DFT results

| compound | space group | case | functional | remark | Fermi contact hyperfine coupling of ³⁹K [MHz] | anisotropic ³⁹K hyperfine constant b (A∥ = a + 2b) [MHz] |
|---|---|---|---|---|---|---|
| alpha-quartz O2Si | P3221, No. 154 | Al substituting for Si next to K in an interstitial position, charge +1, spin 1/2, about C1 symmetry, nucleus: K with 8 O at 2.42 to 3.09 Å, part of the defect, 3.24 Å from the atom with the most spin | DD-PBE0 on HSE06 geometries | HSE06, which gave the structure, may spread the hole too far; the isotropic part lacks core polarization | -0.26 | 0.06 |
| monoclinic Ga2O3 | - | K substituting for Ga, charge +1, spin 3/2, on the Ga site with 4 O at a mean 1.84 Å, about C1 symmetry, nucleus: K with 6 O at 2.22 to 3.22 Å, part of the defect, 2.22 Å from the atom with the most spin | PBEsol on HSE06 geometries | a lower, rearranged state exists; the isotropic part lacks core polarization | 4.09 | 2.18 |